Simulation summary

## amorphous SiO2 with 4.1 OH/nm², reaction O-H* + SiMe2(NMe2)2 → O-SiMe2(NMe2)* + HNMe2 (first ligand exchange), slab model with a 1.45 nm² lateral cell
ωB97M-V//r2SCAN+rVV10 results
remark: r2SCAN+rVV10 missed its lab check on barriers; a higher saddle may lie on the way; one patch of a glass that a learned potential made; the saddle covers only a later part of the step
activation barrier relative to the start of the reaction pathway: 0.55 eV
energy of the transition state above the separated reactants: -0.75 eV